With r²SCAN molecular dynamics, we obtain for the recoil ejection of F from the surface of p(2×2)-reconstructed Si(100) slab (initially adsorbate-free, tilted dimers) with F added at a surface density of 8.5 nm⁻² (1.18 nm² slab at 0 K, outermost F with 1 bond to substrate Si, launched at 6.833 eV along the outward normal, single run) a greatest force pulling the F back of 4.28 eV/Å, a rise of the F at the greatest force of 0.45 Å, an angle of its flight from the normal (as the F comes clear) of 14 degrees, a kinetic energy of its lateral motion (as the F comes clear) of 0.03 eV, a kinetic energy of the slab (as the F comes clear) of 0.33 eV and a largest displacement in the slab (as the F comes clear) of 0.40 Å.